Calculated properties

Q: What does r2SCAN+rVV10 give for Sn₂BiSb₃Te₈ (Pm)?
A: The calculated minimum direct band gap is 0.298 eV.

Task: estimate the LAK result for a (110) film of PbSe (about 15 Å thick, with Ge for the outermost Pb).
Answer: ionization potential 5.12 eV

Q: What does PBEsol give for the (100) surface plane of rutile VO₂ (P4₂/mnm) (film thickness 9.1 Å)?
A: The E_vac − E_F is 5.75 eV.
In experiments on VO2 (P21/c), the work function is 4.81 eV.

Q: What does B3LYP give for the Sb_Zn defect in ZnCo₂S₄ (I4₁/amd) (sublattice concentration 1/4) (remark: doubtful)?
A: The total magnetic moment per cell is 1 μ_B.

Q: What does rVV10 give for NaCl-type LaTe (remark: doubtful: it includes the strain energy of another functional's geometry)?
A: The formation energy from the elements is -1.54 eV atom⁻¹.
Experimentally, it has a formation enthalpy of -279.2 kJ/mol (298 K, Knudsen effusion mass spectrometry).

Task: estimate the HSE06@PBE result for a freestanding sheet of Ga₈Se₅S₃ (Cm) (1-layer) (remark: doubtful).
Answer: ionization potential 6.48 eV

Q: What does PBE give for AuAl (P2₁/m)?
A: The D(E) averaged from about 0.4 eV below to about 0.4 eV above E_F is 0.260 states/eV per atom.

Task: estimate the PBEsol result for a neutral N vacancy (next to 2 Si and 1 Ti) in TiSiN2O (Cc) (30-atom cell).
Answer: average outward displacement of the defect's nearest neighbors -0.115 Å and largest displacement of a host atom 0.188 Å